DFT results

When an O atom (bonded to 3 Ga; 2.39 Å from the defect) at interstitial H (charge -1; as H on metal; nearest metals Ga at 1.6 Å, Ga at 1.9 Å, Ga at 2.6 Å, Ga at 2.9 Å and Ga at 3.0 Å) in amorphous indium gallium oxide with an atomic In:Ga ratio of 1:5 is calculated with HSE06 on r²SCAN geometries (remark: such values missed their lab check; a learned potential made the glass; usually not the lowest form at this charge), the ¹⁷O quadrupolar coupling constant C_Q is 4.93 MHz.